orthorhombic Sc2Cu2Sn (space group Cmmm), (110) slab, film thickness 11.9 Å by r2SCAN+SOC => D(E) averaged from about 0.2 eV below to about 0.2 eV above E_F 0.707 states/eV per atom
cubic Mn2Rh6B (space group Fm-3m), (111) slab, film thickness 4.5 Å by r2SCAN+rVV10 (remark: doubtful: it includes the strain energy of another functional's geometry) => E_surf 2.4 J m⁻²
cubic Sc2Ni6B (space group Fm-3m) by HSE => D(E) averaged from about 0.2 eV below to about 0.2 eV above E_F 0.642 states/eV per atom
B5P2AsSb2 (space group Imm2), Ge substituting for Sb (site 1 of 2), 1 in 10 by r²SCAN => cell length a 3.418 Å, unit cell dimension b 3.415 Å, c 24.48 Å, doped-site bond distance d_avg, averaged over the 4 nearest neighbours 2.088 Å, volume change per atom -1.185 %